Formula	Theory	Remark	Result	observed
face-centered cubic Au(111) deposited on wolframite-type ZnWO4(010)	r²SCAN+rVV10 with HSE06 band edges	this method failed a lab check: a barrier's change between two metals on one substrate	electron barrier 1.47 eV; hole barrier 2.87 eV	-
CsCl-type PrMg(100) deposited on rhombohedral La4Ti3O12(0001), fit 4	r²SCAN+rVV10 with HSE06 band edges	this method failed a lab check: a barrier's change between two metals on one substrate; 4f levels left out	electron barrier 0.341 eV; hole barrier 4.15 eV	-
face-centered cubic Pt(111) deposited on rutile-type CoF2(101)	r²SCAN+rVV10 with HSE06 band edges	this method failed a lab check: a barrier's change between two metals on one substrate	electron barrier 3.16 eV; hole barrier 1.81 eV	-
hexagonal Ti2AlC(0001) deposited on cubic ScAuSn(110)	r²SCAN+rVV10 with HSE06 band edges	this method failed a lab check: a barrier's change between two metals on one substrate	electron barrier 0.241 eV; hole barrier -0.0860 eV	-
Eu/GaAs(100) interface	r²SCAN with HSE06 band edges	this method failed a lab check: a barrier's change between two contacts on one III–V crystal; this method failed a lab check: a barrier's change between two nitrides or other such compounds on Si or Ge	electron barrier 0.370 eV; hole barrier 0.855 eV	-
monoclinic Cu6Sn5(001) deposited on tetragonal Ca2ZnN2(001)	r²SCAN+rVV10 with HSE06 band edges	this method failed a lab check: a barrier's change between two metals on one substrate	electron barrier 0.654 eV; hole barrier 0.945 eV	-
Fm-3m PtIn2(110) on Immm Rb2PtS2(011)	r²SCAN+rVV10 with HSE06 band edges	this method failed a lab check: a barrier's change between two metals on one substrate	electron barrier 1.55 eV; hole barrier 0.861 eV	-
P4/mmm TiAlN2(001) [rock salt (100)] on R-3m B6As(10-11)	r²SCAN+rVV10 with HSE06 band edges	this method failed a lab check: a barrier's change between two metals on one substrate	electron barrier 1.68 eV; hole barrier 1.71 eV	-
tetragonal TiAl(110) deposited on orthorhombic AgCuS(010)	r²SCAN+rVV10 with HSE06 band edges	this method failed a lab check: a barrier's change between two metals on one substrate	electron barrier 0.0627 eV; hole barrier 1.07 eV	-
Mn5Si3-type Ti5Si3(0001) deposited on monoclinic MgGeO3(11-1)	r²SCAN+rVV10 with HSE06 band edges	this method failed a lab check: a barrier's change between two metals on one substrate	electron barrier 0.828 eV; hole barrier 3.76 eV	-
Os/InP(110) interface	r²SCAN with HSE06 band edges	this method failed a lab check: a barrier's change between two contacts on one III–V crystal; this method failed a lab check: a barrier's change between two nitrides or other such compounds on Si or Ge	electron barrier -0.134 eV; hole barrier 1.47 eV	-
tetragonal WSi2(001) deposited on cubic CaO(100)	r²SCAN+rVV10 with HSE06 band edges	this method failed a lab check: a barrier's change between two metals on one substrate	electron barrier 1.94 eV; hole barrier 3.37 eV	-
Fm-3m ScSb(100) on P63/mmc CuAlO2(10-10)	r²SCAN+rVV10 with HSE06 band edges	this method failed a lab check: a barrier's change between two metals on one substrate	electron barrier 0.960 eV; hole barrier 2.54 eV	-
Ru(0001) on Ca-ended CaSnO3(010) (orthorhombic perovskite structure)	r²SCAN+rVV10 with HSE06 band edges	-	electron barrier 0.612 eV	-
cubic TaC(100) deposited on tetragonal MgF2(110)	r²SCAN+rVV10 with HSE06 band edges	this method failed a lab check: a barrier's change between two metals on one substrate	electron barrier 1.85 eV; hole barrier 7.78 eV	-
Er3Si5 on GaSb(110)	r²SCAN with HSE06 band edges	this method failed a lab check: a barrier's change between two contacts on one III–V crystal; this method failed a lab check: a barrier's change between two nitrides or other such compounds on Si or Ge; 4f levels left out	electron barrier 0.0733 eV; hole barrier 0.464 eV	-
Fm-3m NiSi2(111) on F-43m GaAs(110)	r²SCAN+rVV10 with HSE06 band edges	this method failed a lab check: a barrier's change between two metals on one substrate	electron barrier 0.657 eV; hole barrier 0.649 eV	-
cubic Pd3Sn(111) deposited on hexagonal MoTe2(0001)	r²SCAN+rVV10 with HSE06 band edges	this method failed a lab check: a barrier's change between two metals on one substrate	electron barrier 0.369 eV; hole barrier 0.840 eV	-
tetragonal Mn2Au(001) deposited on tetragonal CdZnTe2(100) [zincblende (110)]	r²SCAN+rVV10 with HSE06 band edges	this method failed a lab check: a barrier's change between two metals on one substrate	electron barrier 0.195 eV; hole barrier 1.33 eV	-
P42/mnm RuO2(100) on F-43m AlP(110)	r²SCAN+rVV10 with HSE06 band edges	this method failed a lab check: a barrier's change between two metals on one substrate	electron barrier 1.17 eV; hole barrier 1.09 eV	-
Im-3m W(110) on Pnma Bi2S3(100)	r²SCAN+rVV10 with HSE06 band edges	this method failed a lab check: a barrier's change between two metals on one substrate	electron barrier 0.533 eV; hole barrier 1.09 eV	-
orthorhombic CuTe(001) deposited on orthorhombic Zn2SnO4(001) [spinel (100)]	r²SCAN+rVV10 with HSE06 band edges	this method failed a lab check: a barrier's change between two metals on one substrate	electron barrier 1.11 eV; hole barrier 1.71 eV	-
TaN(10-10) [P-6m2] deposited on orthorhombic Sc2S3(001)	r²SCAN+rVV10 with HSE06 band edges	this method failed a lab check: a barrier's change between two metals on one substrate	electron barrier 0.710 eV; hole barrier 1.22 eV	-
orthorhombic CuSe2(101) deposited on tetragonal GeO2(100)	r²SCAN+rVV10 with HSE06 band edges	this method failed a lab check: a barrier's change between two metals on one substrate	electron barrier 0.0214 eV; hole barrier 3.73 eV	-
Cd(0001)/ML BiOI junction	r²SCAN+rVV10 with HSE06 band edges	this method failed a lab check: a barrier's change between two contacts, against spectra	electron barrier -0.465 eV; hole barrier 2.52 eV	-
Fm-3m Pt(111) on Pnnm FeAs2(010), fit 4	r²SCAN+rVV10 with HSE06 band edges	this method failed a lab check: a barrier's change between two metals on one substrate	electron barrier 0.401 eV; hole barrier 0.923 eV	-
tetragonal NbP(001) deposited on trigonal GeO2(10-11)	r²SCAN+rVV10 with HSE06 band edges	this method failed a lab check: a barrier's change between two metals on one substrate	electron barrier 0.399 eV; hole barrier 5.03 eV	-
face-centered cubic Al(100) deposited on orthorhombic BiInO3(100)	r²SCAN+rVV10 with HSE06 band edges	this method failed a lab check: a barrier's change between two metals on one substrate	electron barrier 1.08 eV; hole barrier 2.76 eV	-
Au/Si(100) interface	r²SCAN with HSE06 band edges	-	electron barrier 0.733 eV; hole barrier 0.386 eV	Au on Si: Schottky barrier for electrons 0.8 eV (1e+16 carriers per cm³, n-type, approximate value), Schottky barrier for holes 0.34 eV (p-type, measured by cooling to 210 K)
body-centered cubic Ta(100) deposited on hexagonal GaN(10-10)	r²SCAN+rVV10 with HSE06 band edges	this method failed a lab check: a barrier's change between two metals on one substrate	electron barrier 0.643 eV; hole barrier 2.56 eV	-
tetragonal Mo2N(001) deposited on tetragonal FeGa3(001)	r²SCAN+rVV10 with HSE06 band edges	this method failed a lab check: a barrier's change between two metals on one substrate	electron barrier 0.180 eV; hole barrier 0.741 eV	-
Pm-3m NbRh3(110) on Fm-3m CdF2(110)	r²SCAN+rVV10 with HSE06 band edges	this method failed a lab check: a barrier's change between two metals on one substrate	electron barrier 0.254 eV; hole barrier 4.97 eV	-